Calculations on interstitial H near the interface of amorphous Al2O3 on amorphous In3GaZn2O8 (0.2 Å into the amorphous Al2O3 from interface 2, bonded to 1 O at charge +1, bonded to 1 Ga at charge -1) with TASK (remark: one site in one model; one charge is only metastable; its depth differs with its charge; the same calculation in HSE06 missed its lab check) yield an E(+1/-1) − E_V, with E_V of amorphous In3GaZn2O8 of 2.67 eV.